Computed values

When the reaction O-H* + HfCl4 → O-HfCl3* + HCl at a full inhibitor layer of butyl(dimethylamino)dimethylsilane (bound by SiMe2(nBu)(NMe2) + H* → SiC6H15* + C2H7N; 2.5 per nm²) on amorphous HfO₂ film surface with an areal OH density of 6.7/nm² (in-plane cell area 1.19 nm²) is calculated with HSE06-D3(BJ)//r2SCAN+rVV10 (remark: not checked against measurements; one patch of a glass that a learned potential made; the top may be a constrained point on the way into the layer), the ΔETS (vs. separated reactants) is 0.72 eV and the change in transition-state energy on inhibition, inhibited minus uninhibited, most favourable site on each surface is 2.49 eV. When RuO4 adsorbed on W(110), with half a layer of O in threefold hollows (2×1) (1.13 nm² cell) is calculated with r2SCAN+rVV10 (remark: a bond of the adsorbed molecule is much longer than in the gas; includes a rearrangement of the surface), the adsorption-induced dipole moment per cell, positive if its positive end points away from the surface is -0.15 e Å, the adsorption-induced work function change is 0.21 eV, the zero-point energy correction to the adsorption energy is 0.00 eV and the entropy change upon adsorption within the harmonic approximation, T = 250 °C, p = 1 bar is -181 J/(mol K). When the reaction Mo(CO)6 → Mo(CO)5* + CO* at a full inhibitor layer of acetylacetone (enol) (bound by Hacac → C5H7O2* + ½ H2; 3.4 per nm²) on pristine TiN(100) (in-plane cell area 1.78 nm²) is calculated with rev-vdW-DF2//r2SCAN+rVV10 (remark: not checked against measurements), the ΔETS (vs. separated reactants) is 1.44 eV, the change in transition-state energy on inhibition, inhibited minus uninhibited, most favourable site on each surface is 2.01 eV and the reaction energy from the separated reactants to the adsorbed products is 1.19 eV. We ran transition-state theory on optB88-vdW//r2SCAN+rVV10 on the reaction Ta(NMe2)5 → Ta(NMe2)4* + NMe2* (Ta(NMe2)5 = pentakis(dimethylamido)tantalum) at a full inhibitor layer of bis(dimethylamino)dimethylsilane (bound by SiMe2(NMe2)2 → SiC6H17N2* + ½ H2; 1.9 per nm²), less one molecule per cell, on bare Ru(0001) (1.57 nm² cell, gas at 10 Pa) (remark: not checked against measurements; from a constrained structure, not a true saddle; the inhibitors move aside, over an unknown barrier; the top may be a constrained point on the way into the layer; with estimated vibrations) and found that its log10 of the surface reaction rate constant relative to the adsorbed state, k in s⁻¹, T = 250 °C is -7.2. When the reaction C5H7O2* + H2 → Hacac + H* at a full inhibitor layer of acetylacetone (enol) (bound by Hacac + OH* → C5H7O2* + H2O; 2.5 per nm²) on amorphous RuO₂ film on Ru(0001) bearing 3.8 OH/nm² (model of the native oxide on Ru) (in-plane cell area 1.57 nm²) is calculated with r2SCAN+rVV10 (remark: this method missed its lab check on layers' densities and losses; one patch of a glass that a learned potential made), the activation barrier from the adsorbed state is 1.40 eV, the ΔETS (vs. separated reactants) is 1.30 eV, the reaction energy from the separated reactants to the adsorbed products is 0.30 eV, the overall reaction energy, separated reactants to separated products is 2.04 eV, the overall energy change from isolated reactants to isolated products (with annealing of the surface) is 1.35 eV and the energy of desorption of the volatile product is 1.74 eV. We ran r2SCAN+rVV10 on the reaction C2F3O2* + H2 → CF3COOH + H* at a full inhibitor layer of CF3COOH (bound by CF3COOH → C2O2F3* + ½ H2; 6.1 per nm²) on clean Cu(111) surface (in-plane cell area 1.48 nm²) and found that its dTS(H–O) of the bond formed in the reaction is 1.09 angstrom, its H-H distance at the transition state, for a bond that the reaction breaks is 1.22 angstrom, its smallest of the 3 scissile oxygen–copper bond distances at the transition state is 2.10 angstrom, its longest of the 3 scissile O–Cu bond lengths in the TS geometry is 2.92 angstrom, its lower bound on the magnitude of the imaginary vibrational frequency at the transition state is 593 cm^-1 and its ΔZPE‡ relative to the separated reactants is 0.09 eV. When bis(ethylcyclopentadienyl)ruthenium adsorbed on a full inhibitor layer of butanethiol (bound by BuSH + OH* → C4H9S* + H2O; 4.1 per nm²), less one molecule per cell, on amorphous MoO₃ surface bearing 4.1 OH groups per square nanometer, a model of the native oxide on Mo metal (in-plane cell area 1.46 nm²) is calculated with rev-vdW-DF2//r2SCAN+rVV10 (remark: not checked against measurements; one patch of a glass that a learned potential made), the molecular adsorption energy (negative if bound) is -0.89 eV. When the reaction HfCl4 → HfCl3* + Cl* at a full inhibitor layer of 3-hexyne (bound by hexyne + H* → C6H11*; 2.8 per nm²), less one molecule per cell, on wurtzite CoO(0001) with 5.7 bridging OH per nm² (a model of cobalt's native oxide) (1.40 nm² cell) is calculated with r2SCAN+rVV10 (remark: not checked against measurements), the ΔETS (vs. separated reactants) is -2.81 eV, the activation barrier from the adsorbed state is 0.26 eV, the change in transition-state energy on inhibition, inhibited minus uninhibited, most favourable site on each surface is -0.05 eV and the reaction energy from the separated reactants to the adsorbed products is -2.96 eV. We ran transition-state theory on HSE06-D3(BJ)//r2SCAN+rVV10 on the reaction O-H* + Ru(PhEt)(Et-chd) → O-Ru(Et-chd)(PhEt·H)* (Ru(PhEt)(Et-chd) = (1-ethyl-1,4-cyclohexadiene)(ethylbenzene)ruthenium) on 4H-SiC(0001) with 1 ML of OH (one atop each surface Si) (0.98 nm² slab cell, gas phase at 10 Pa) (remark: r2SCAN+rVV10 missed its lab check on sticking probabilities; a lower path may exist; crowded by its periodic images; on the hexagonally stacked one of this polytype's two terraces; the product can fall back, so it assumes a further step that takes 1 s; with estimated vibrations) and found that its log₁₀ of the net reaction rate per surface site (s⁻¹) at 150 °C, side reactions ignored is -25.7, its log₁₀ of the net reaction rate per surface site (s⁻¹) at 250 °C, side reactions ignored is -23.7, its log₁₀ of the net reaction rate per surface site (s⁻¹) at 350 °C, side reactions ignored is -22.3 and its log₁₀ of the net reaction rate per surface site (s⁻¹) at 450 °C, side reactions ignored is -21.3. When RuO4 adsorbed on amorphous InGaZnO₄ film surface with an areal OH density of 6.9/nm² (in-plane cell area 1.16 nm²) is calculated with r2SCAN+rVV10 (remark: one patch of a glass that a learned potential made; the slab has a lower form), the adsorption-induced dipole moment per cell, positive if its positive end points away from the surface is -0.02 e Å, the zero-point energy correction to the adsorption energy is 0.05 eV and the entropy change upon adsorption within the harmonic approximation, T = 250 °C, p = 1 bar is -170 J/(mol K). We ran transition-state theory on HSE06-D3(BJ)//r2SCAN+rVV10 on the reaction MoOCl3* + H2 → MoHOCl2* + HCl on hydroxylated monoclinic ZrO2(-111), with 4.5 bridging OH per nm², carrying the product of O-H* + MoOCl4 → O-MoOCl3* + HCl (1.33 nm² cell, gas at 10 Pa) (remark: not checked against measurements) and found that its log₁₀ of the net reaction rate per surface site (s⁻¹) at 150 °C, side reactions ignored is -10.5, its log₁₀ of the net reaction rate per surface site (s⁻¹) at 250 °C, side reactions ignored is -8.0, its log₁₀ of the net reaction rate per surface site (s⁻¹) at 350 °C, side reactions ignored is -6.3 and its log₁₀ of the net reaction rate per surface site (s⁻¹) at 450 °C, side reactions ignored is -5.1. We ran r2SCAN+rVV10 on MoF6 adsorbed on a full inhibitor layer of butanal (bound by butanal → C4H7O* + ½ H2; 5.9 per nm²) on clean Mo(110) surface (in-plane cell area 1.54 nm²) (remark: the adsorbed precursor is ionized, so this holds only at about one per cell) and found that its smallest separation between an F atom of the molecule and an H atom of an inhibitor is 2.20 angstrom, its height of the precursor's Mo relative to the undisturbed layer's topmost non-H atom is 0.7 angstrom and its q_Bader of the adsorbed molecule is -0.85 e.